Simulation summary

Crystal; Symmetry; Functional; DOS(EF) [per eV per atom]
Mg6Cu2In; Immm; r2SCAN; 0.31
cubic La₁₂Fe₆Sb; Im3̄; r2SCAN; 0.97
TiFeRuGa; I-4m2; r2SCAN; 0.27
monoclinic Na₂UHf₂Te₆; C2/m; r²SCAN+rVV10; 0.35
hexagonal La₂NiAs₂; P6₃/mmc; r2SCAN; 0.19
hexagonal MgTi₄GaC₂; P6̄m2; r2SCAN; 0.46
tetragonal NbV₄W₅; P4/mmm; r2SCAN; 0.78
tetragonal CrNi₉Ga₂; P4/mmm; r2SCAN; 0.83